r2SCAN predicts that TlInTeO6 (space group P321) has a shear modulus of elasticity of 55 GPa and a Young's modulus E of 148 GPa. TASK gives Mg2Zn3Si2O8(O2) (space group C222_1, #20) a calculated smallest vertical gap minus fundamental gap at the TASK level of 0.02 eV. r2SCAN gives Nb2SiS (space group Pmm2, #25) a shear modulus of elasticity of 97 GPa and a Young's modulus E of 246 GPa. r2SCAN+rVV10 with HSE06 band edges gives Fm-3m KI(100) on Fm-3m Cs2PtCl6(100) a valence-band edge of KI above that of Cs2PtCl6 of 0.742 eV and a conduction-band edge of KI above that of Cs2PtCl6 of 2.30 eV.